crystal, symmetry, theory, calculated band gap [eV], lab value
LaZnPO, P4/nmm, DD-r2SCANH with spin-orbit coupling, 1.52, band gap 1.5 eV (approximate)
CdAlSbS, R3m, hybrid DFT (HSE06), 1.02, -